With r2SCAN, quasi-harmonic to first order, we obtain for LiN3 [C2/m] a r2SCAN-calculated average linear thermal expansivity at room temperature of 48.4 ×10⁻⁶ K⁻¹, a r2SCAN Grüneisen parameter γ at room temperature of 1.75 and an isochoric temperature derivative of pressure at room temperature from r2SCAN of 4.56 MPa/K.
Calculations on LiSi3B [Pnma] with r2SCAN meta-GGA yield a net magnetic moment μ of 0.00 μ_B/atom.
Calculations on AgC4N3 [Ima2] with r2SCAN+rVV10 yield a V/N of 14.8 A^3/atom.
Calculations on Sr4Ga8Ge15 [R3] (temperature: 300) with Boltzmann equation in r2SCAN+rVV10 yield a directionally averaged lattice thermal conductivity κL at room temperature from the r2SCAN phonon BTE of 0.51 W m⁻¹ K⁻¹, a smallest eigenvalue of the κL tensor at room temperature (r2SCAN-BTE) of 0.49 W m⁻¹ K⁻¹, a ratio of maximum to minimum directional lattice thermal conductivity at room temperature from the Boltzmann transport equation with the r2SCAN functional of 1.11, a r2SCAN+vdW average phonon linewidth-to-frequency ratio at room temperature of 5.0 % and a relative coherence contribution to the lattice thermal conductivity at room temperature (dispersion-corrected r2SCAN) of 54 %. As measured, Sr4Ga8Ge15 (type-I clathrate, Pm-3n) has a thermal conductivity of 1 W/(m K) (298 K).
Calculations on WRuP [Pnma] with r2SCAN meta-GGA yield a shear modulus G of 111 GPa and a Young's modulus E of 296 GPa.
With r2SCAN meta-GGA, we obtain for a (111)-oriented TaZn3 surface [Pm-3m] a vacuum work function of 4.42 eV.
Calculations on KNaMgGeO4 [Pca21] with r2SCAN+rVV10 yield a net magnetic moment μ of 0.00 μ_B/atom.
With r2SCAN+U, we obtain for WBO4 [Amm2] a bulk elastic modulus of 189 GPa.
Calculations on NaSiB3 [R-3m] with HSE06 hybrid DFT yield a computed band gap of 3.40 eV.
Calculations on a (101)-oriented ordered AgGa0.5Al0.5Se2 surface [I-4] with r2SCAN+rVV10 yield a surface energy per unit area of 0.49 J/m².
With vdW-DF3-opt2, we obtain for CuTeSe [P3m1] a formation energy of -0.05 eV/atom.
Calculations on Ge4WO11 [P-1] with HSE06 hybrid DFT yield a computed band gap of 4.03 eV.
With r2SCAN meta-GGA, we obtain for VTc3 [Fm-3m] a V/N of 14.1 A^3/atom.
Calculations on PbSnSe2 [P21/c] (temperature: 600, bands: hse06, carriers: electrons, doping: 19) with perturbation theory (r2SCAN) yield an electronic dielectric constant supplied to AMSET of 14.3.
Calculations on OF [C2] with r2SCAN+rVV10 yield a formation energy of -0.11 eV/atom.
Calculations on Zr3InN [Pm-3m] with DFT (PBEsol) yield a net magnetic moment μ of 0.00 μ_B/atom.
With r2SCAN+rVV10, we obtain for CuSi2BS6 [I-42d] a mass per unit volume of 3.00 g cm⁻³, an energy relative to the most stable decomposition products of 19 meV per atom and a cohesive energy (E_coh) of 4.47 eV/atom.
With r2SCAN meta-GGA, we obtain for CoFe2S3 [Pmmn] a shear modulus G of 18 GPa and a Young's modulus E of 42 GPa.
Calculations on NbMo [Pm-3m] with r2SCAN meta-GGA yield a mass per unit volume of 9.40 g cm⁻³, an energy relative to the most stable decomposition products of -2 meV per atom, a cohesive energy (E_coh) of 6.16 eV/atom and a D(EF) of 0.55 per eV per atom.
With HSE06 with spin-orbit coupling, we obtain for BiInS2 [R-3m] a bandgap calculated using HSE06 with SOC of 0.23 eV, an E_inv (HSE06, negative for inverted bands) of 0.29 eV and a topological gap (HSE06) of 0.00 eV.
Calculations on W3B2 [C2/m] with r2SCAN meta-GGA yield a bulk elastic modulus of 324 GPa.
Calculations on CaSi4C4 [R-3m] with r2SCAN meta-GGA yield a mass per unit volume of 3.18 g cm⁻³ and a cohesive energy (E_coh) of 5.93 eV/atom.
With r2SCAN meta-GGA, we obtain for CsMgAlF6 [Imma] a mass per unit volume of 3.90 g cm⁻³, an energy relative to the most stable decomposition products of -43 meV per atom and a cohesive energy (E_coh) of 5.01 eV/atom.
With HSE06 hybrid DFT, we obtain for Mg2CuAgSb2 [I-4c2] (temperature: 300) a four-phonon scattering fraction for heat-carrying phonons at room temperature (BTE, HSE06) of 11.3 % and a phonon mean free path at 50% cumulative lattice thermal conductivity at room temperature (BTE, HSE06) of 16.2 nm.
With r2SCAN+rVV10, we obtain for RbNa2CoV2O8 [P-3m1] a V/N of 12.6 A^3/atom.
With r2SCAN meta-GGA, we obtain for a (10-10)-oriented WRe2C2 surface [P63/mmc] a surface energy per unit area of 3.75 J/m².
Calculations on Ta3Ge [Pnma] with r2SCAN meta-GGA yield a net magnetic moment μ of 0.00 μ_B/atom.
With r2SCAN+rVV10, we obtain for CsKSb [Pnma] a formation energy of -0.58 eV/atom.
Calculations on a (01-18)-oriented calcite-type GaBO3 surface with r2SCAN+rVV10 yield a surface energy per unit area of 1.39 J/m².
Calculations on CdBi3 [Pm-3m] with r2SCAN+rVV10 yield a mass per unit volume of 10.49 g cm⁻³, an energy relative to the most stable decomposition products of 188 meV per atom, a cohesive energy (E_coh) of 2.05 eV/atom and a D(EF) of 0.51 per eV per atom.
Calculations on Ta2NbRu3 [Pmma] with r2SCAN meta-GGA yield a mass per unit volume of 13.33 g cm⁻³, an energy relative to the most stable decomposition products of 47 meV per atom, a cohesive energy (E_coh) of 7.22 eV/atom and a D(EF) of 0.51 per eV per atom.
With r2SCAN meta-GGA, we obtain for ZnPdO2 [P42/mmc] a formation energy of -1.05 eV/atom.